Calculated properties

At the DFT-LDA level, Ga2Al2PN3 in I-42m shows a formation energy of -0.86 eV per atom.